Simulation summary

monoclinic CuHg$_{2}$ScTe$_{4}$ in Cm, #8 by HISS => electron effective mass 0.13 m_e
tetragonal K$_{2}$MgI$_{4}$ in I4/mmm, #139 by LAK => electron effective mass 0.60 m_e
rhombohedral CsInS$_{2}$ in R-3m, #166 by r2SCAN+rVV10 (remark: doubtful) => electron effective mass 0.24 m_e
cubic KAg$_{3}$TiSe$_{4}$ in P-43m, #215 by DFT-HSE06 => electron effective mass 0.65 m_e